Calculated properties

GaSSeTl (P3m1, No. 156), +2.25% [11̄00] uniaxial strain by HSE06+D3 -> theoretical smallest direct gap 0.812 eV, energy relative to the unstrained cell 2.618 meV/atom, uniaxial stress, positive in tension 1.486 GPa
C28H12F4N4O2S2 (P-1), at 1 GPa by HSEsol -> theoretical band gap 0.7 eV